Simulation summary

## monoclinic YHOSe (space group P2_1/m), (100) surface, 15.4 Å film
r2SCAN+D3(BJ)-ATM results
specific surface energy: 0.6 J/m²

## monoclinic AgBi2Se3Cl (space group P2_1/m), sulfur atom occupying a chlorine lattice site, 1 in 4
optB86b-vdW results
remark: doubtful: it includes the strain energy of another functional's geometry
substitution energy: 1.8 eV

## hexagonal Zr6RuIn2 (space group P-62m)
PBEsol results
electronic DOS in a window of about ±0.4 eV centered on the Fermi energy: 1.101 states/eV per atom
Voigt–Reuss–Hill shear modulus: 43.56 GPa
isotropic Young's modulus in the Voigt–Reuss–Hill (VRH) scheme: 115.5 GPa
second-order elastic constant C11: 170.7 GPa
second-order elastic constant C12: 92.88 GPa
second-order elastic constant C13: 77.05 GPa

## β-WSi2, bromine atom occupying a tungsten lattice site, 1 in 9
vdW-DF-cx results
computed energy separation between the highest filled and lowest empty states: 0.000 eV